harmonic transition-state theory on RPBE//rev-vdW-DF2 predicts that (CH3)3CNH2* → (CH3)3CNH* + H* on Mo(110) already carrying 10.7 × 10¹⁴ CO/cm² (surface cell area 1.12 nm²) (remark: may be too fast, as any rise to the separated fragments isn't counted) has a log10 of the forward rate constant in s⁻¹ (200 °C) of -24.9, a log10 of the forward rate constant in s⁻¹ (300 °C) of -18.7, a log10 of the forward rate constant in s⁻¹ (400 °C) of -14.4 and a log10 of the reaction probability per collision from the gas (300 °C, if the layer doesn't block it) of -35.2.